When a Si dangling bond (backed by three Si, a centre of the Pb family) near the interface of Si(111)/SiO2 interface (at a depth of 1.1 Å in the Si from interface 1) is calculated with DFT-HSE06 (remark: one site in one model; shallow levels aren't counted), the q(EF = E_VBM), Si is 1 e and the stable charge state with the Fermi level at the conduction band minimum of Si is -1 e.